Calculated properties

Crystal  Space group  System  Method  Remark  Result
4H-SiC  -  C_i, total magnetic moment 1 μB for q = -1 and 0 μB for q = -2  r2SCAN + one-dimensional multiphonon theory with HSE06 coupling  such values missed their lab check badly, and real capture can be far faster  direct NMP electron capture cross section, 300 K, charge state -1 7.6e-17 cm²
hydrogen at a Σ5 (001) twist boundary in body-centered cubic molybdenum  -  interstitial, 2.01 solute atoms/nm²  DFT (r2SCAN)  -  closest H-Mo approach 2.05 Å; Bader charge of the H solute -0.46 e; expansion normal to the boundary relative to the clean boundary 0.03 Å
the gas-phase dissociative electron attachment e⁻ + InBrI → InBr⁻ + I  -  -  B2GP-PLYP-D3(BJ)//ωB97X-D3(BJ)  not checked against measurements  0 K thermochemical threshold energy 0.40 eV
(101) surface of α-cristobalite SiO2 with a single-silanol density of 4.9 nm⁻²  -  Nb atom (bonded to 5 O, and to O of the surface) of intact adsorbed Nb(OEt)5, adsorbed at an areal density of 0.61/nm²  r2SCAN+rVV10  -  length of the shortest niobium–oxygen bond 1.88 Å; Nb-O bond length (max) 2.00 Å; interatomic distance of the Nb-O bond (adsorbate to substrate) 2.38 Å; Δz above the uppermost heavy atom of the adsorbate-free surface 2.2 Å
m-HfO2  -  Ba_Hf, using elemental reference phases for the atomic chemical potentials  hybrid DFT (HSE06)  a hybrid suits this metal reservoir poorly; not checked against measurements  defect formation enthalpy with the Fermi energy at midgap 6.80 eV; favoured charge state with the Fermi energy at the middle of the band gap -2 e; E_f(q = 0, E_F = E_VBM) 9.77 eV; E_f(q = -1, E_F = E_VBM) 10.99 eV; E_f(q = -2, E_F = E_VBM) 12.49 eV
Pd_Te defect in a free-standing 2H-MoTe2 monolayer  -  -  r2SCAN+rVV10  a lower bound, as the guest's own compounds aren't counted; not checked against measurements  E^f(q = 0) at the Mo-rich limit, Pd chemical potential set by bulk fcc Pd 1.93 eV; E^f(q = 0) at the Te-rich limit, Pd chemical potential set by bulk fcc Pd 2.26 eV
gas-phase dissociative electron attachment e⁻ + Cu(acac)(N2) → Cu(N2)⁻ + acac  -  acac: acetylacetonato  ωB97M-V//ωB97X-D3(BJ)  not checked against measurements  0 K thermochemical threshold energy 2.93 eV
β-ZrF4 (-111) surface  -  reaction ZrCl3* + F* + HCl(g) → ZrCl4* + HF(g) at a top Zr atom (originally bonded to 6 F), surface unit cell of 1.80 nm²  r2SCAN+rVV10  not checked against measurements; a state may be metastable  reaction energy of ligand uptake 0.75 eV
wurtzite GaN with Sc on 16.7% of the cation sites  -  (0001) film at +1% biaxial strain, one quasi-random Ga40Sc8N48 cell, single domain  DFT (PBEsol)  the same calculation in r2SCAN+rVV10 missed its lab check  effective piezoelectric coefficient d33,f of a clamped film along the film normal 5.10 pm/V
SiCl4 at the mono-H-terminated Si(110) surface, one H per topmost Si  -  molecular adsorption, coverage 0.80 nm⁻²  ωB97M-V//r2SCAN+rVV10  not checked against measurements  binding energy to the surface (negative if bound) -0.37 eV
the bcc W(110) / D022 Al3Ti(112) junction  -  listed from the bottom up, matched at 12:3 surface cells, strained by up to 1.1%, close-packed rows parallel  PBEsol + SOC + Landauer transport  the same calculation in r2SCAN missed its lab check on sharp joins of pure metals; an idealized interface  AR 2.25 fΩ m²; average reflection probability R for electrons incident from the lower W side 66.2 %; R̄ for electrons incident from the upper Al3Ti 49.7 %; areal Landauer conductance 0.2577 ×10¹⁵ S/m²
vacancy-compensated antipolar Pbca-Hf0.5Zr0.5O2 (6.25 cation% Gd, 6.25 cation% Ga, 3.12% of O sites vacant)  -  relaxed lattice parameters and positions (zero stress), one Hf14Zr14Gd2Ga2O62 SQS, no configurational averaging  DFT (PBEsol)  not checked against measurements  minimum pseudocubic lattice parameter 5.031 Å; middle pseudocubic lattice parameter 5.091 Å; largest pseudocubic lattice parameter 5.230 Å
polar orthorhombic (Pca21) Hf0.5Zr0.5O2 with Sc on 12.5% of the cation sites and Nb on 12.5% of the cation sites  -  zero stress, one Hf12Zr12Sc4Nb4O64 SQS supercell, best unconstrained minimum-energy path found for switching 32 f.u.  r2SCAN+rVV10  not checked against measurements  ferroelectric switching barrier 48.6 meV per formula unit
monoclinic (P21/c) Hf0.5Zr0.5O2 with La on 3.12% and Y on 3.12% of cation sites and compensating vacancies on 1.56% of O sites  -  relaxed lattice parameters and positions (zero stress), one Hf15Zr15LaYO63 SQS, no configurational averaging  r2SCAN+rVV10  -  mean Born effective charge on La atoms 4.32 e; mean Born effective charge on Hf atoms 5.17 e; mean Born effective charge on Zr atoms 5.22 e; mean Born effective charge on Y atoms 3.96 e; mean Born effective charge on O atoms -2.60 e
ZnTe  -  Cr_Zn  r2SCAN+rVV10  -  number of unpaired electrons in the +1 charge state 3; number of unpaired electrons in the 0 charge state 4; number of unpaired electrons in the -1 charge state 5; local magnetic moment on the Cr atom in charge state +1, within its PAW sphere 3.19 μ_B; local magnetic moment on the Cr atom in charge state 0, within its PAW sphere 3.43 μ_B; local magnetic moment on the Cr atom in charge state -1, within its PAW sphere 3.70 μ_B
Ir  Fm-3m  Bi on Ir's site at the 1/2⟨110⟩ edge dislocation, Burgers vector 1/2⟨110⟩, line along ⟨112⟩, glide plane (111), one defect per 9.4 Å of line  DFT (PBEsol)  -  shortest bond length of Bi at the dislocation core 2.72 Å; Löwdin charge on Bi at the dislocation core 0.02 e; lowest-energy site to core center distance 2.1 Å; excess Voronoi volume of the lowest-energy site, evaluated in the undecorated dislocation core 6.9 %
one nickel atom on free-standing graphene with a single carbon vacancy whose 3 rim atoms are replaced by nitrogen  -  -  rev-vdW-DF2 on r2SCAN+rVV10 geometries  the same calculation in r2SCAN+rVV10 missed its lab check  adsorption energy at the most stable site, relative to the isolated atom (positive = bound) 4.52 eV; saddle-point energy for permeation relative to the free atom -3.53 eV; energy at the most stable site relative to an adatom on the pristine sheet -3.01 eV; energy at the through-sheet saddle point with respect to an adatom on the defect-free sheet -2.02 eV
amorphous InGaZnO4 of low density (5.24 g/cm³)  -  O atom (neighbours Zn at 1.98 Å (which has 4 O), Ga at 2.13 Å (4 O), In at 2.17 Å (5 O), In at 2.25 Å (5 O); 2.69 Å from the defect) at an O vacancy (charge +1; the missing O was bonded to 2 Ga and 1 Zn; nearest metals Ga at 1.8 Å, Zn at 2.1 Å, Ga at 2.5 Å, In at 3.4 Å and In at 3.7 Å)  LAK on r2SCAN geometries  not checked against measurements; a learned potential made the glass; this form is never the stable one in HSE06  ¹⁷O a_iso -73.7 MHz; ¹⁷O hyperfine coupling A_xx (smallest-magnitude principal value) -62.6 MHz; principal value of A(¹⁷O) with the second-largest magnitude -62.9 MHz; principal value of A(¹⁷O) with the largest magnitude -95.4 MHz
titanium cluster (n = 5) on a bare TiN(100) substrate  -  lowest-energy structure found, unreacted with the surface  RPBE  the same calculation in r2SCAN+rVV10 missed its lab check; the program warned about an electronic state  ΔE for detaching one adatom to infinite separation on the surface 1.26 eV
polar orthorhombic (Pca21) HfO2 with Sc on 3.12% of the cation sites and F on 1.56% of the anion sites  -  zero external stress, one Hf31ScO63F SQS supercell, one domain, index 1 for the long axis and 3 for the polar axis, pointing along P relative to fluorite  DFT (PBEsol)  not checked against measurements  elastic constant C44 90 GPa; elastic constant C55 91 GPa; elastic constant C66 131 GPa
the second intermediate in the aqueous cleavage of the Ge-O bond of Ge(OH)3-OH by H3PO4  -  3 further explicit waters, etchant at 1 mol/L, associative path; at this point: adduct  B3LYP-D4/C-PCM  -  length of the Ge–O bond to the leaving group 2.123 Å
B2 LuZn  Pm-3m  r2SCAN-relaxed structure  r2SCAN + SOC + Boltzmann transport with a constant mean free path  not checked against measurements  transverse orbital magnetoresistance Δρ/ρ at Bλ = 100 T nm (averaged over three axes) 1.1 %; transverse orbital magnetoresistance Δρ/ρ at Bλ = 1000 T nm (averaged over three axes) 22 %; orbital LMR at B × MFP = 100 T nm (mean of three axes) 0.19 %; orbital LMR at B × MFP = 1000 T nm (mean of three axes) 5.4 %
aqueous conversion of [TeCl3(OH)(H2O)] (distorted square pyramidal, singlet) to [TeCl3(OH)(H2O)2] (octahedral, singlet)  -  water in the balanced reaction taken as liquid  PBE0-D3(BJ)/SMD//B3LYP-D4 with no outer waters  not checked against measurements  ΔG°(25 °C) 10.1 kJ mol⁻¹
the gas-phase reaction WFCl5 → WCl5 + F  -  -  a collision-limit estimate on ωB97M-V//PBE0-D3(BJ)  not checked against measurements; spin-orbit coupling is treated only roughly  log10(k∞,max/s⁻¹) at 200 °C -20.6; log10(k∞,max/s⁻¹) at 300 °C -14.0; log10(k∞,max/s⁻¹) at 400 °C -9.4